Calculated properties

We ran rev-vdW-DF2 on a parallel bilayer of H-WTe2 on H-MoTe2 in AbA BcB stacking (sites lettered from the bottom, anions in capitals, strained to a common lattice) (remark: not checked against measurements) and found that its valence band maximum relative to the vacuum above is -4.905 eV and its conduction band minimum relative to the vacuum above is -3.971 eV.
When a 6-atom Mn cluster on Ru(0001) (lowest form found, unreacted with the surface) is calculated with RPBE (remark: the same calculation in r2SCAN+rVV10 missed its lab check; a larger cell may hold a lower, longer shape), the binding energy per atom against isolated adatoms (positive if bound) is 0.17 eV, the energy to detach one atom as an isolated adatom is 0.28 eV, the binding energy per atom against free atoms (positive if bound) is 3.22 eV, the energy to split into adsorbed clusters of 4 and 2 atoms is 0.49 eV and the energy to split into adsorbed clusters of 3 and 3 atoms is 0.37 eV.
When MoOI2(ads) → MoI2(ads) + O(ads) on the Mo(111) surface is calculated with rev-vdW-DF2 (remark: this method missed its lab check; a bond is so stretched that an adsorbate may be little more than its pieces), the activation barrier from the adsorbed reactant is 0.70 eV.
We ran a collision-limit estimate on PBE0-D3(BJ) on the gas-phase reaction SeCl(OSiMe3) → SeCl + OSiMe3 (remark: not checked against measurements) and found that its log10 of an upper bound on the high-pressure rate constant in s⁻¹ (200 °C) is -11.3, its log10 of an upper bound on the high-pressure rate constant in s⁻¹ (300 °C) is -6.1 and its log10 of an upper bound on the high-pressure rate constant in s⁻¹ (400 °C) is -2.5.
We ran rev-vdW-DF2//r2SCAN+rVV10 on the reaction O-H* + Hf(MeCp)2Me2 → O-Hf(MeCp)Me2* + MeCpH (Hf(MeCp)2Me2 = dimethylbis(methylcyclopentadienyl)hafnium) at a full inhibitor layer of bis(dimethylamino)dimethylsilane (bound by SiMe2(NMe2)2 + H* → SiC4H12N* + C2H7N; 1.7 per nm²) on amorphous HfO2 with 6.7 OH per 100 Å² of surface (1.19 nm² cell) (remark: not checked against measurements; a higher saddle may lie on the way; a surface atom is drawn up, over an unknown barrier; an unconfirmed saddle; one patch of a glass that a learned potential made) and found that its transition-state energy (relative to the separated reactants) is 2.64 eV and its shift of the transition-state energy by the inhibitor (inhibited less uninhibited surface, each at its best site) is 2.51 eV.
We ran r2SCAN meta-GGA on an In atom (neighbours O at 1.99, 2.02, 2.15 and 2.24 Å; nearest metal Ga at 2.90 Å; 2.22 Å from the defect) at an O vacancy (charge +2; the missing O was bonded to 2 In and 1 Ga; nearest metals In at 2.2 Å, Ga at 2.3 Å, Zn at 2.8 Å and In at 3.3 Å) in a-InGaZnO4 (low density, 4.75 g/cc) (remark: not checked against measurements; a learned potential made the glass; includes a lasting rearrangement of the glass; without the cell's charged background, about 0.2 eV higher per unit of positive charge; with the core hole its sign may differ) and found that its initial-state In 1s binding-energy shift (relative to its element's mean in the defect-free film) is 0.80 eV and its initial-state In 1s binding-energy shift (relative to the same atom without the defect) is 0.88 eV.
When a regular arsenic-arsenic bond near the interface of Al2O3 with the arsenic-terminated (001) face of In0.5Ga0.5As (1.2 Å into the In0.5Ga0.5As from interface 2, the lower As-terminated (001) face of In0.5Ga0.5As against Al2O3, at a site bonded to 1 Al + 1 As + 1 Ga + 1 In, Fermi level at the VBM of In0.5Ga0.5As) is calculated with r2SCAN meta-GGA (remark: one site in one model; a lower state of another sort isn't counted; not checked against measurements), the formation energy from the neutral site as built (charge 0) is 0.00 eV.
When the band of the O-H stretch of hydrogen-bonded OH bonded to Si (the 2nd highest in wavenumber of 3 such; one mode per cell) at the reacting site before the step O-H* + SiMe3Cl → O-SiMe3* + HCl on SiO2 (amorphous, surface OH: 4.1 nm⁻²) (1.5 nm² cell) is calculated with r2SCAN+rVV10 (remark: one small patch, and a learned potential made the glass), the mean length of the stretching bonds is 0.972 Å, the Cartesian force constant between the bond's two atoms (along the bond) is 44.3 eV/Å² and the hydrogen-bond length from H to O is 1.89 Å.
We ran rev-vdW-DF2 on Nb/1H-TaS2 free-standing monolayer with one S2 double vacancy, both S atoms of a column removed (one Nb atom) (at the transition state for passing through) and found that its distance from the sheet's mid-plane is 0.03 Å, its Bader charge of Nb is 0.44 e, its Hirshfeld moment of Nb is 0.00 μB, its net spin moment is 0 μB, its shortest Nb-Ta distance is 2.48 Å and its shortest Nb-S distance is 2.55 Å.
We ran scalar-relativistic Hartree-Fock on an isolated pair of neutral Rb and Re atoms (lowest electronic state found, relative to the separate atoms) (remark: not checked against measurements) and found that its interaction energy (0.35 Å apart) is 9425.6 eV, its interaction energy (0.4 Å apart) is 6475.0 eV, its interaction energy (0.45 Å apart) is 4569.6 eV, its interaction energy (0.5 Å apart) is 3254.6 eV, its interaction energy (0.6 Å apart) is 1708.5 eV and its interaction energy (0.7 Å apart) is 973.7 eV.
When an O atom (neighbours Ga at 1.83 Å (which has 4 O), Ga at 1.83 Å (4 O), Ga at 2.08 Å (5 O)) in gallium zinc oxide (amorphous, 1 Ga per 2 Zn) (defect-free, quenched sample 1) is calculated with LAK ΔSCF on r2SCAN geometries (remark: not checked against measurements; a learned potential made the glass), the core-level O 1s binding-energy shift (relative to its element's mean in the defect-free film) is 0.27 eV.
When the gas-phase reaction GaMe2(OiPr) → GaMe2(OH) + propene is calculated with r2SCAN-D4//PBE0-D3(BJ) (remark: not checked against measurements), the reaction enthalpy at 298 K is 63.1 kJ/mol.